DFT results

crystal & symmetry & functional & E$_{form}$ [eV per atom] \\
\hline
Na2NiIO6 & P1 & r2SCAN+U & -1.1 \\
Co$_{3}$F$_{10}$ & P$\bar{1}$ & r2SCAN+U & -2.0 \\